{"compound": "H2O(ads) → OH(ads) + H(ads) on Mo(110) at a PhEt precoverage of 1.7 nm⁻²", "system": "1.75 nm² cell, PhEt: ethylbenzene", "method": "r²SCAN+rVV10//rev-vdW-DF2", "remark": "the same calculation in rev-vdW-DF2 missed its lab check on clean surfaces' barriers; the search may have missed a lower arrangement of the layer; any barrier to entering the layer is left out", "apparent activation energy relative to the gas-phase reactant [eV]": -0.17}